Computed values

| Compound | Symmetry | System | Functional | Magnetic moment [μB/atom] |
|---|---|---|---|---|
| SrCaFeBiO$_6$ | F-43m, cubic | on the lattice of BaCaFeBiO6 | PBE | 0.29 |
| BaMnPbSb | Imm2, orthorhombic | - | PBEsol | 0.01 |
| V4Mn2O9F3 | Amm2 | - | PBE+U | 0.72 |
| TiVO$_4$ | P2$_1$/c, monoclinic | - | r2SCAN | 0.17 |
| GdMn$_4$Si$_2$ | Pnnm, orthorhombic | - | PBE+U | 0.90 |
| CuVSSe | Pmm2, orthorhombic | -1% biaxial strain in the (001) plane | PBEsol | 0.50 |
| CrMnTe$_2$ | Pnnm, orthorhombic | +0.75% biaxial strain in the (001) plane | LDA | 0.00 |
| MnO | R-3m, rhombohedral | -3% biaxial strain in the (0001) plane, other dimensions held | PBE | 0.00 |